With HSE06-D3(BJ)//r²SCAN+rVV10, we obtain for the reaction SiHCl3(g) → SiCl3* + H* (dissociative adsorption) at two neighbouring rebonded atoms at a step's foot (bare Si and bare Si) on clean, stepped (001) surface of silicon (2×1, SB steps, rebonded edge) (4.73 nm² surface cell) (remark: r2SCAN+rVV10 missed its lab check on barriers; a structure isn't fully relaxed; the steps were kept buckled, though a level form with spins is lower in some methods) an activation barrier from the adsorbed state of 0.13 eV, an apparent barrier referenced to separated reactants of -0.53 eV, a reverse barrier height E_b,rev of 2.32 eV and a max(E_j − E_i) over all states i and later states j of the reaction path of 0.13 eV.

With r²SCAN+rVV10, we obtain for the reaction O-H* + Ti(OiPr)4 → O-Ti(OiPr)3* + iPrOH (first ligand exchange) on monoclinic ZrO2(001) ALD starting surface with 7.5 bridging hydroxyls (OH) per nm² (1.07 nm² surface cell) (remark: this method missed its lab check on barriers; crowded by its periodic images) an activation barrier from the adsorbed state of 0.19 eV, an apparent barrier referenced to separated reactants of -2.26 eV and a reverse barrier height with respect to the products in their adsorbed state of 0.00 eV.